r2SCAN+rVV10 predicts that initially bare Si0.5Ge0.5(100), with buckled dimers (p(2×2)), after adsorbing 4.9 Br per nm² (1.23 nm² cell) (remark: from a provisional projection; one random arrangement of the alloy) has a mean ICOHP of the intact back bonds to Ge, Si before the modification (surface Si bonded to 1 Br of the added atoms) of -5.56 eV and a mean ICOHP of the intact back bonds to Ge, Si after the modification (surface Si bonded to 1 Br of the added atoms) of -5.16 eV.
rev-vdW-DF2 predicts that the reaction HF* → F* + H* on Al-terminated Al3Ti(110) (remark: this method missed its lab check) has an activation barrier from the adsorbed reactant of 0.15 eV and an energy of the transition state relative to the gas-phase reactant of -0.11 eV.
harmonic transition-state theory on r2SCAN+rVV10//rev-vdW-DF2 gives *CCHCCHO → *CCHCCO + *H over Ru(10-15) (remark: the same calculation in rev-vdW-DF2 missed its lab check on barriers) a log10 of the forward rate constant in s⁻¹ (200 °C) of 3.4, a log10 of the forward rate constant in s⁻¹ (300 °C) of 5.0, a log10 of the forward rate constant in s⁻¹ (400 °C) of 6.2 and a log10 of the backward rate constant in s⁻¹ (300 °C, per site at unit coverages) of 4.3.
ωB97M-V//ωB97X-D3(BJ) predicts that the CHCl₂ + H channel of gas-phase CH₂Cl₂ dissociation (remark: not checked against measurements) has a bond dissociation energy at 0 K of 4.05 eV.
harmonic transition-state theory on r2SCAN+rVV10//rev-vdW-DF2 predicts that the reaction Al(CH3)3* → Al(CH3)2* + CH3* on Al/Ni-terminated NiAl(110) precovered with 7.5 CH3 per nm² (0.94 nm² cell) (remark: the same calculation in rev-vdW-DF2 missed its lab check on clean surfaces' barriers; the barrier may be too high, as the path starts above the reactants' lowest state; the saddle has no imaginary mode on a rigid slab; may be too fast, as any rise to the separated fragments isn't counted) has a log10 of the forward rate constant in s⁻¹ (200 °C) of -1.7, a log10 of the forward rate constant in s⁻¹ (300 °C) of 0.3, a log10 of the forward rate constant in s⁻¹ (400 °C) of 1.6 and a log10 of the reaction probability per collision from the gas (300 °C, if the layer doesn't block it) of -11.3.
DFT-PBEsol gives hafnium-doped zinc blende GaN, 18.8% of cation sites, with vacancy compensation on 6.25% of cation sites (stress-free, one quasi-random Ga36Hf9N48 cell) (remark: not checked against measurements) a lattice constant a of 4.570 Å.
LAK predicts that La₃HfSb₅ (lanthanum hafnium antimonide) (#193) (r2SCAN structure) (remark: without dispersion, so weakly bound layers or chains may lie too far apart) has a product ρλ of resistivity and mean free path (constant mean free path, along a) of 75.6 ×10⁻¹⁶ Ω m², a product ρλ of resistivity and mean free path (constant mean free path, along c) of 20.2 ×10⁻¹⁶ Ω m² and a product ρλ of resistivity and mean free path (constant mean free path, from the conductivity's mean over directions) of 39.5 ×10⁻¹⁶ Ω m².
RPBE gives Ru_5 on TiN(111) whose next N layer is fully replaced by O (lowest form found, unreacted with the surface) (remark: the same calculation in r2SCAN+rVV10 missed its lab check; rests on an intact structure that is metastable against reacting with the surface; an idealized termination) an energy to split into adsorbed clusters of 3 and 2 atoms of 4.08 eV.
r2SCAN+rVV10 predicts that w-GaN:Gd with Gd at 8.33% of cation sites ((0001) film at -2% biaxial strain, one quasi-random Ga44Gd4N48 cell, uniform polarization reversal through the layered hexagonal structure) (remark: 4f levels left out) has a volume per cation site (at the transition state) of 24.56 Å³, a c/a ratio (at the transition state) of 1.780 and a calculated band gap (at the transition state) of 2.07 eV.
DFT-HSE06 predicts that N_O–V_O in monoclinic zirconium oxide (#14) (charge 0, spin 1/2, on the O site with 4 Zr at a mean 2.21 Å and the O site with 3 Zr at a mean 2.09 Å, about C1 symmetry, nucleus: N with 4 Zr at 2.09 to 2.24 Å, part of the defect, 4.41 Å from the atom with the most spin) has a principal ¹⁴N hyperfine value (smallest in size) of -0.49 MHz, a principal ¹⁴N hyperfine value (middle in size) of -0.79 MHz, a principal ¹⁴N hyperfine value (largest in size) of 3.88 MHz and a core-polarization part of the isotropic ¹⁴N hyperfine coupling of -0.75 MHz.
ωB97X-D3(BJ) predicts that gaseous NHF⁺ (singlet, cation of: fluorohydridonitrogen) (remark: a ground state's spin is unsure) has a N-H distance of 1.064 Å, a N-F distance of 1.228 Å and a F-N-H angle of 108 degrees.
PBEsol on HSE06 geometries predicts that the point defect La_Hf in m-hafnium dioxide (charge 0, spin 1/2, about C1 symmetry, nucleus: Hf with 7 O at 2.02 to 2.29 Å, 3.89 Å from the atom with the most spin) has a net spin on the atom (in its Voronoi cell) of 0.006 electrons.
DFT-r2SCAN gives Ru at the Σ9 (111)/(-1-15)[1-10] ATGB of fcc Cu (one solute atom per 1.00 nm²) (remark: this method missed its lab check) a segregation energy from a substitutional site in bulk Cu (negative if bound) (most stable site) of -0.15 eV.
r2SCAN+rVV10 gives the tetragonal (P42/nmc) phase of Hf₀.₂₅Zr₀.₇₅O₂ doped with Gd on 12.5% of cation sites, with 3.12% of the O sites vacant for charge compensation (stress-free, one quasi-random Zr21Hf7Gd4O62 cell) (remark: the tetragonal cell is distorted, and is tetragonal only on average) an effective coordination number of Gd of 7.8, a mean bond length of Gd of 2.362 Å, an effective coordination number of Zr of 6.7, a mean bond length of Zr of 2.153 Å, an effective coordination number of Hf of 6.6 and a mean bond length of Hf of 2.133 Å.
detailed balance with unit sticking on optB88-vdW//rev-vdW-DF2 predicts that the NO adsorbate on the Al/Rh-terminated RhAl(110) facet (remark: the same calculation in rev-vdW-DF2 missed its lab check on binding energies) has a log10 of the desorption rate constant in s⁻¹ (200 °C) of -0.6, a log10 of the desorption rate constant in s⁻¹ (300 °C) of 2.3 and a log10 of the desorption rate constant in s⁻¹ (400 °C) of 4.3.
optB88-vdW//rev-vdW-DF2 predicts that the reaction O2* → 2 O* on Ni-terminated δ-Ni2Si(100) (axes b < a < c) (remark: not checked against measurements) has a reaction energy (each species adsorbed separately) of -3.63 eV.